{"formula": "Bi", "sg": "Pnma", "case": "at 2 GPa", "xc": "optPBE-vdW", "remark": "doubtful", "average DOS within approximately ±0.2 eV of the Fermi level [states/eV per atom]": 0.459}
{"formula": "Ru3Ni", "sg": "Pmm2", "case": "+1.5% biaxial strain in the (001) plane, other dimensions held", "xc": "LAK", "average DOS within approximately ±0.2 eV of the Fermi level [states/eV per atom]": 1.081, "average Fermi velocity [10⁵ m/s]": 3.393, "energy relative to the unstrained structure [meV/atom]": 11.41, "half-trace of the in-plane stress tensor (compression negative) [GPa]": 8.750}
{"formula": "Sc2In3YN6", "sg": "P3m1", "xc": "N12", "lowest Γ-point phonon frequency excluding acoustic modes (imaginary reported as negative) [1/cm]": 60.70, "relative permittivity ε_r (electronic contribution, averaged over directions)": 9.593, "directionally averaged long-wavelength refractive index": 3.097}
{"formula": "YB12", "sg": "Fm-3m", "case": "on the lattice of UB12", "xc": "DFT (PBEsol)", "calculated electronic band gap [eV]": 0.0, "expt.": "unstrained YB12 (Fm-3m): band gap 0 eV (a metal, no gap)"}
{"formula": "Hf2FeIn", "sg": "P4/mmm", "xc": "HSE12", "net magnetization [μB per atom]": 0.2}
{"formula": "ordered GaP0.2Sb0.8", "sg": "I-4", "case": "at 3 GPa", "xc": "HSE06 hybrid DFT", "calculated minimum direct band gap [eV]": 1.437}
{"formula": "YCuZnGe2", "sg": "I4mm", "xc": "PET-OMat-S (machine-learned potential)", "B_0 [GPa]": 81}
{"formula": "W2FeB2", "sg": "P4/mbm", "xc": "DFT-LDA", "average volume per atom [Å³/atom]": 10}
{"formula": "KSbI4", "sg": "C2/m", "case": "-0.75% biaxial strain in the (100) plane", "xc": "evGW0@r2SCAN", "calculated minimum direct band gap [eV]": 3.008}
{"formula": "ordered In0.3Ga0.3Al0.4P0.6As0.4", "sg": "Cm", "xc": "DFT (PBEsol)", "effective mass of electrons [m_e]": 0.10}
{"formula": "Cu2CrSe4", "sg": "I-42m", "case": "-1% uniaxial strain along [001]", "xc": "HSE06 hybrid DFT", "calculated minimum direct band gap [eV]": 1.062}
{"formula": "Ba2NiO4", "sg": "Fd-3m", "xc": "r2SCAN meta-GGA", "net magnetization [μB per atom]": 0.6}
{"formula": "SrMg2Au2Sn2", "sg": "R-3m", "xc": "rSCAN", "average DOS within approximately ±0.2 eV of the Fermi level [states/eV per atom]": 0.223}
{"formula": "Ge2SiN4", "sg": "I-42d", "case": "+2% uniaxial strain along [001]", "xc": "TPSS", "calculated electronic band gap [eV]": 2.8}
{"formula": "Rb2MnF5", "sg": "P4/mmm", "xc": "HSE06 hybrid DFT", "net magnetization [μB per atom]": 0.5}
{"formula": "alpha-PbO", "sg": "P4/nmm", "case": "-1% uniaxial strain along [100]", "xc": "rVV10", "energy relative to the unstrained structure [meV/atom]": 0.025, "uniaxial stress (+ tensile, − compressive) [GPa]": -0.031}
{"formula": "Rh7Li", "sg": "Fm-3m", "xc": "PET-OMat-S (machine-learned potential)", "lowest Γ-point phonon frequency excluding acoustic modes (imaginary reported as negative) [1/cm]": 99.03}
{"formula": "Ti2CrCN2", "sg": "Fmm2", "case": "at 12 GPa", "xc": "HSE06 hybrid DFT", "average volume per atom [Å³/atom]": 9}
{"formula": "ordered Cd0.375Hg0.25Zn0.375S", "sg": "P3m1", "case": "-0.5% uniaxial strain along [0001]", "xc": "PET-MAD-S 1.6+D3(BJ) (machine-learned potential)", "average volume per atom [Å³/atom]": 23}
{"formula": "MnNiZn4Cd2", "sg": "P4/mmm", "xc": "MACE-MPA-0 (machine-learned potential)", "E_f [eV atom⁻¹]": 0.0}
{"formula": "Y2Cu4Sb5", "sg": "I4/mmm", "xc": "DFT-LDA", "average DOS within approximately ±0.4 eV of the Fermi level [states/eV per atom]": 0.302}
{"formula": "Fe4Co", "sg": "C2/m", "xc": "EAM (force field)", "average volume per atom [Å³/atom]": 12}
{"formula": "C4H16Cl6N2Pt", "sg": "Immm", "case": "at 2 GPa", "xc": "PET-MAD-S 1.6+D3(BJ) (machine-learned potential)", "average volume per atom [Å³/atom]": 11}
{"formula": "Ag2HgGeS2Te2", "sg": "Aem2", "xc": "PET-OMat-S (machine-learned potential)", "average volume per atom [Å³/atom]": 28}
{"formula": "Pt6TeSe7", "sg": "Cm", "xc": "r2SCAN+rVV10", "average volume per atom [Å³/atom]": 20}
{"formula": "Sc3Ti3Rh4In6", "sg": "Amm2", "case": "on the lattice of Hf3Sc3Rh4In6", "xc": "GAM", "calculated electronic band gap [eV]": 0.0}
{"formula": "BaTaCoO6", "sg": "P312", "case": "on the lattice of BaTaRhO6", "xc": "DFT (PBEsol)", "average DOS within approximately ±0.2 eV of the Fermi level [states/eV per atom]": 0.472, "spin polarization P close to the Fermi level [%]": -99.86, "max. atomic spin moment m_s [Bohr magnetons]": 1.258}
{"formula": "ZnPtSn", "sg": "F-43m", "xc": "DFT (PBEsol)", "average DOS within approximately ±0.2 eV of the Fermi level [states/eV per atom]": 0.377, "average Fermi velocity [10⁵ m/s]": 10.95, "Hill shear modulus [GPa]": 23.83, "E_Hill [GPa]": 67.09, "single-crystal elastic constant C11 [GPa]": 145.2, "single-crystal elastic constant C12 [GPa]": 109.4}
{"formula": "ordered LiTaSe0.5Te1.5", "sg": "P3m1", "case": "at 2 GPa", "xc": "r2SCAN0", "average volume per atom [Å³/atom]": 20}
{"formula": "AuPdSn4", "sg": "I-4m2", "xc": "SevenNet-l3i5 (machine-learned potential)", "E_f [eV atom⁻¹]": -0.2}
{"formula": "CsPo", "sg": "P63/mmc", "xc": "r2SCAN meta-GGA", "remark": "doubtful", "ΔE relative to Pbam [meV/atom]": 34.31}
{"formula": "Hf3Mo4N7", "sg": "C2/m", "case": "on the lattice of Hf3V4N7", "xc": "r2SCAN+SOC", "calculated electronic band gap [eV]": 0.0}